First-principles data

## Co6NiMn5 [Cmmm]
GGA-PBEsol results
calculated band gap: 0.00 eV

## In5BAs6 [Pm]
TASK results
calculated min. direct gap: 0.154 eV

## NaAlS2 [R-3m]
PBEsol+U results
minimum optical phonon frequency ω_min at the Γ point (imaginary modes negative): -103.5 cm^-1

## Zn4Pb6Se4TeS5 [Pm], in the Pb6Sn4Se4TeS5 lattice
GGA-PBEsol results
hole effective mass (harmonic mean over directions): 0.635 m_0

## C6Cl4O6Ru2 [C2/m], under an applied pressure of 2 GPa
LDA results
calculated band gap: 2.41 eV

## cubic perovskite TaRbO3, in the KTaO3 lattice
HSE results
remark: doubtful
hole effective mass (harmonic mean over directions): 1.335 m_0

## NbTaLa2O8 [C2], -1.6% biaxial strain parallel to (100)
r²SCAN results
ΔE vs. the undeformed cell: 4.679 meV per atom
average in-plane normal stress (+ tensile, − compressive): -3.276 GPa

## ZnIr2Fe [P4/mmm], +3% equibiaxial strain in (001), other strain components zero
GGA-PBEsol results
remark: doubtful
MAE (positive for easy axis): -0.248 meV per atom
uniaxial magnetocrystalline anisotropy constant K_u (positive for easy axis): -2.853 MJ/m³

## CoFeMn2 [Imm2]
PBEsol+DMFT results
maximum PM-phase persistent d-shell moment: 2.121 μ_B
largest unscreened (instantaneous) d-shell local moment: 2.759 μ_B

## Sn4P5N3 [R3]
HSE results
calculated band gap: 0.00 eV

## C8H5ClN4 [P-1], under an applied pressure of 1.5 GPa
HISS results
remark: doubtful
electron effective mass m*: 1.41 m_0

## Al2Mn3Ge [Cmmm]
LDA (VWN) results
calculated band gap: 0.00 eV